Relaxed structures from a DFT study of the reaction CH3CH2OH* → CH3CHOH* + H* on Mo(110) precovered with 4.5 N(CH3)2 per nm²

They can include metastable forms and reference structures, such as a clean host or a free molecule. Learned potentials proposed many of the starting structures, and made any amorphous part.

A slab (C10H30Mo64N5), relaxed in rev-vdW-DF2 with the first 32 atoms held:
109
Lattice="10.9074 0 0 -3.6358 10.2836 0 0 0 25" pbc="T T F"
Mo 0 0 6
Mo 2.727 0 6
Mo 5.454 0 6
Mo 8.181 0 6
Mo -0.909 2.571 6
Mo 1.818 2.571 6
Mo 4.545 2.571 6
Mo 7.272 2.571 6
Mo -1.818 5.142 6
Mo 0.909 5.142 6
Mo 3.636 5.142 6
Mo 6.363 5.142 6
Mo -2.727 7.713 6
Mo 0 7.713 6
Mo 2.727 7.713 6
Mo 5.454 7.713 6
Mo 0.909 1.285 8.226
Mo 3.636 1.285 8.226
Mo 6.363 1.285 8.226
Mo 9.089 1.285 8.226
Mo 0 3.856 8.226
Mo 2.727 3.856 8.226
Mo 5.454 3.856 8.226
Mo 8.181 3.856 8.226
Mo -0.909 6.427 8.226
Mo 1.818 6.427 8.226
Mo 4.545 6.427 8.226
Mo 7.272 6.427 8.226
Mo -1.818 8.998 8.226
Mo 0.909 8.998 8.226
Mo 3.636 8.998 8.226
Mo 6.363 8.998 8.226
Mo 1.789 2.586 10.449
Mo 7.257 2.586 10.445
Mo -1.802 5.128 10.445
Mo 3.665 5.128 10.45
Mo 4.51 2.603 10.486
Mo 9.965 2.597 10.472
Mo 0.944 5.112 10.486
Mo 6.397 5.117 10.472
Mo -0.023 7.728 10.459
Mo 2.699 7.743 10.481
Mo 5.448 7.729 10.451
Mo 8.165 7.72 10.456
Mo -3.63 10.269 10.451
Mo -0.88 10.255 10.481
Mo 1.841 10.27 10.459
Mo 4.56 10.278 10.456
Mo 0.921 1.267 12.538
Mo 3.632 1.291 12.531
Mo 6.348 1.288 12.528
Mo 9.078 1.274 12.542
Mo -0.892 6.43 12.528
Mo 1.821 6.429 12.53
Mo 4.533 6.45 12.537
Mo 7.286 6.442 12.541
Mo 6.364 9 12.614
Mo 5.455 3.829 12.683
Mo 0.002 3.888 12.684
Mo -1.833 9.046 12.697
Mo 3.653 8.954 12.697
Mo 2.729 3.858 12.895
Mo 8.183 3.858 12.867
Mo 0.911 9 12.9
N 1.169 3.628 14.505
N 4.293 4.105 14.504
N -0.649 8.82 14.507
N 2.471 9.194 14.506
H 1.134 1.454 14.642
H 4.298 6.282 14.629
H 6.282 1.075 14.66
H -0.825 6.66 14.668
N 8.189 3.86 14.894
H 3.103 0.579 15.035
H 1.145 5.67 15.048
H 2.354 7.156 15.049
H 4.319 2.068 15.065
H 8.683 1.817 15.158
C 4.414 5.361 15.247
H 7.702 5.905 15.156
C 6.32 0.141 15.268
C 1.055 2.378 15.26
C -0.859 7.593 15.275
C 4.459 3.056 15.518
C 1.014 4.685 15.511
C 2.573 8.127 15.509
C -0.748 9.894 15.502
C 8.394 2.703 15.745
C 7.985 5.018 15.745
H 5.393 5.437 15.746
H 7.311 0.118 15.755
H 0.09 2.319 15.788
H -1.849 7.62 15.766
H 3.592 8.087 15.944
H -1.765 9.936 15.942
H 1.863 2.281 16.009
H 5.471 3.091 15.966
H 0.007 4.653 15.97
H 3.626 5.452 16.019
H 5.549 0.279 16.052
H -0.085 7.458 16.056
H 7.481 2.459 16.326
H 3.73 3.186 16.343
H 1.753 4.564 16.329
H 8.898 5.26 16.328
H 1.861 8.301 16.34
H -0.031 9.728 16.331
H 9.192 2.902 16.49
H 7.185 4.822 16.488
